Computed values

- Hf$_5$ZrN$_4$O$_6$ in #8, neutral Hf-site vacancy (site 4 of 5), 32-atom cell: r2SCAN+D3(BJ)-ATM net spin moment of the cell 4 μB, largest spin moment on one atom 1.247 μB
- Ba2IrO4 in P4/mmm, neutral O vacancy, 28-atom cell: r2SCAN+D3(BJ)-ATM (remark: not the ground state) net spin moment of the cell 8 μB, largest spin moment on one atom 1.341 μB
- Li$_2$CoGeS$_4$ in #7, neutral Li-on-Ge antisite, 32-atom cell: SOGGA net spin moment of the cell 14.94 μB, largest spin moment on one atom 2.372 μB
- vanadium(III) chloride in #162, neutral vanadium-site vacancy, 24-atom cell: MS1 net spin moment of the cell 7 μB, largest spin moment on one atom 1.671 μB
- SrH$_2$S$_2$ in #164, neutral H-site vacancy, 45-atom cell: rVV10 net spin moment of the cell 1 μB
- škáchaite (CaCoC$_2$O$_6$), neutral Ca-on-Co antisite, 40-atom cell: MVS net spin moment of the cell 8.996 μB, largest spin moment on one atom 2.749 μB
- Mg$_3$ZnGe$_2$O$_8$ in #166, Sb at the Ge position, 1 in 4: mBJ net spin moment of the cell 1 μB, largest spin moment on one atom 0.218 μB
- Na$_4$BeAlSi$_4$O$_{12}$Cl in #82, neutral Si self-interstitial, 46-atom cell: r²SCAN net spin moment of the cell 2 μB, largest spin moment on one atom 0.553 μB
- BaV$_3$O$_8$ (barium vanadium oxide) in #11, N at the O position (site 3 of 6), 1 in 32: r²SCAN net spin moment of the cell 3 μB, largest spin moment on one atom 0.588 μB
- TiSnS$_4$ (titanium tin sulfide) in #164, Al at the Ti position, 12.5% Al: optB86b-vdW (remark: doubtful) net spin moment of the cell 0.023 μB, largest spin moment on one atom 0.002 μB
- Ti$_3$Pt$_2$Zn intermetallic in #51, Hf at the Ti position (next to 4 Pt, 4 Ti and 4 Zn), 1 in 12: optB86b-vdW (remark: doubtful) net spin moment of the cell 0.050 μB, largest spin moment on one atom 0.006 μB
- In5P2Sb3 in Cm, Pb substituting for In (site 3 of 5), 1 in 15: r2SCAN+rVV10 (remark: doubtful) net spin moment of the cell 0.291 μB, largest spin moment on one atom 0.051 μB
- Sr$_2$YAgSe$_4$ (strontium yttrium silver selenide) in #10, neutral Y-site vacancy, 32-atom cell: PBEsol (remark: doubtful) net spin moment of the cell 1.079 μB
- GaAlS$_2$Se in #8, Pb at the Al position, 1 in 6: r²SCAN net spin moment of the cell 1 μB, largest spin moment on one atom 0.224 μB
- copper(I) tetracyanoborate in #215, Ga at the Cu position, 1 in 4: PBEsol+D3(BJ) net spin moment of the cell 2 μB, largest spin moment on one atom 0.130 μB
- KInTe2 in I4/mcm, neutral K vacancy, 32-atom cell: HSE12 (remark: doubtful) net spin moment of the cell 1 μB
- tetragonal germania, Li at the Ge position, 1 in 8: GAM net spin moment of the cell 2.969 μB, largest spin moment on one atom 0.327 μB
- Ba$_3$SrNb$_2$O$_9$ (barium strontium niobium oxide) in #164, Cr at the Nb position, 1 in 4: r²SCAN net spin moment of the cell 1 μB, largest spin moment on one atom 1.059 μB
- layered lithium niobite, Ca at the Nb position, 1 in 8: r2SCAN+D3(BJ)-ATM net spin moment of the cell 2.938 μB, largest spin moment on one atom 0.425 μB
- CaMnOS in #36, neutral S-site vacancy, 32-atom cell: r²SCAN (remark: not the ground state) net spin moment of the cell 40 μB, largest spin moment on one atom 4.108 μB
- SrCu$_2$O$_4$ (strontium copper oxide) in #88, Pt at the Cu position, 1 in 8: PBEsol net spin moment of the cell 1 μB, largest spin moment on one atom 0.362 μB
- In$_2$Al$_5$P$_2$As$_5$ in #8, neutral P-site vacancy (next to 4 Al), 42-atom cell: r²SCAN net spin moment of the cell 1 μB, largest spin moment on one atom 0.102 μB
- TiV$_2$MoO$_{10}$ (titanium vanadium molybdenum oxide) in #75, neutral vanadium-site vacancy, 28-atom cell: PBEsol+SOC net spin moment of the cell 0.999 μB, largest orbital moment on one atom, in size 0.000 μB
- orthorhombic perovskite BTO, Cd at the Ti position, 1 in 8: r²SCAN (remark: doubtful: the moment doesn't fit the electron count, so bands are partly filled on this k-mesh) net spin moment of the cell 1.353 μB, largest spin moment on one atom 0.161 μB